C₉H₆N₂O₃ (P2₁/c, monoclinic)
functional: r²SCAN+rVV10
distance to the next valence band: 0.00 eV

Pd₅Ge (palladium germanide) (Cmmm, orthorhombic)
functional: r²SCAN
shear modulus: 33.5 GPa
Young's modulus: 94.6 GPa
Poisson ratio: 0.41
density: 11.3 g/cm³
hydrostatic bulk modulus: 175 GPa
universal anisotropy index: 5.2

TbPtAl (Pnma)
functional: r²SCAN
unscreened plasma energy of free electrons: 3.53 eV
least unscreened plasma energy over polarisations: 2.82 eV
lowest plasmon: 15.17 eV
plasmonic quality −ε1/ε2 at 633 nm: 0.22
sunlight absorbed by an opaque piece: 41 %
daylight through a 10 nm film: 31 %

C₁₄H₁₅NO₅ (P1, triclinic)
functional: HSE06
calculated least direct gap: 3.67 eV
calculated band gap with spin-orbit coupling: 3.67 eV

CsRb₂CdF₅ (cesium rubidium cadmium fluoride) (Immm, orthorhombic)
functional: r²SCAN shifted to the HSE06 gap
refractive index at long wavelengths: 1.48
electronic permittivity: 2.19
refractive index at 589 nm: 1.49
birefringence at long wavelengths: 0.007
birefringence at 589 nm: 0.008
Abbe number: 80

Rb₂Ag₂MgBr₆ (rubidium silver magnesium bromide) (C2/m, monoclinic)
functional: r²SCAN+rVV10
energy above hull: 69 meV/atom
cohesive energy: 2.99 eV/atom
density: 4.32 g/cm³

intermetallic CrPt₉Al₂ (P4/mmm, tetragonal)
functional: r²SCAN
nearest neighbours (Cr–Pt): 2.75 Å
nearest neighbours (Pt–Al): 2.75 Å
nearest neighbours (Pt–Pt): 2.75 Å

Cs₄CaCd₃Cl₁₂ (cesium calcium cadmium chloride) (Im-3m, cubic)
functional: r²SCAN+rVV10
electron effective mass: 0.38 electron masses

CaRuO4 (I41/amd)
functional: r²SCAN shifted to the HSE06 gap
calculated onset above band gap: 0.22 eV
onset of direct absorption at 10 per μm: 2.75 eV
direct absorption at 589 nm: 0.00 per μm
efficiency of an ideal solar cell 0.5 μm thick by direct absorption: 8.2 %

Ag₅SbSe₄ (Immm, orthorhombic)
functional: r²SCAN
states at Fermi level with spin-orbit coupling: 0.05 per eV per atom

intermetallic ZrNb₂Co₉ (R-3m, rhombohedral)
functional: r²SCAN
electrons per atom (filled shells, Zr 4d): 3.1
band centre from the Fermi level (filled shells, Zr 4d): -2.72 eV
electrons per atom (filled shells, Nb 4d): 4.4
band centre from the Fermi level (filled shells, Nb 4d): -2.41 eV
electrons per atom (filled shells, Co 3d): 7.7
band centre from the Fermi level (filled shells, Co 3d): -2.81 eV

Mg4RhGa (I4/mcm)
functional: r²SCAN
elastic constant (C11): 76.8 GPa
elastic constant (C12): 72.4 GPa
elastic constant (C13): 33.5 GPa
elastic constant (C33): 132 GPa
elastic constant (C44): 28.0 GPa
elastic constant (C66): 43.4 GPa